DFT results

removal of one neutral iodine atom from gaseous SnF2I⁻ to leave SnF2⁻; ωB97M-V//ωB97X-D3(BJ) (remark: not checked against measurements); energy of dissociation at 0 K: 3.40 eV
gas-phase dissociation Ru(CO)(CNMe)⁺ → Ru(CNMe)⁺ + CO, CNMe: methyl isocyanide; ωB97M-V//ωB97X-D3(BJ) (remark: not checked against measurements; unsure, as CCSD(T) disagrees); energy of dissociation at 0 K: 1.68 eV